DFT results

Formula, System, Functional, Remark, Result
O vacancy close to the Al0.25Ga0.75N(0001)/Al2O3 interface, "4.7 Å into amorphous Al2O3 from interface 2 (N face, (000-1), of Al0.25Ga0.75N), site bonded to 3 Al", DFT-HSE06, one site in one model; this method missed its lab check, "Et − Ev (+1/0), Al0.25Ga0.75N 3.05 eV; CTL (+1/0) depth below the Al0.25Ga0.75N CBM 0.67 eV; +1/0 trap level above the valence band edge of amorphous Al2O3 3.70 eV; E_CBM(a-Al2O3) − ε(+1/0) 1.74 eV"
a Si dangling bond (backed by three N) near the interface of Si3N4 on the polar faces of Al0.25Ga0.75N, "5.1 Å into the amorphous Si3N4 from interface 2, the N face, (000-1), of Al0.25Ga0.75N against Si3N4", DFT-HSE06, one site in one model; this method missed its lab check, "Et − Ev (+1/0), Al0.25Ga0.75N 1.84 eV; CTL (+1/0) depth below the Al0.25Ga0.75N CBM 1.88 eV; +1/0 trap level above the valence band edge of amorphous Si3N4 1.15 eV; E_CBM(a-Si3N4) − ε(+1/0) 3.29 eV"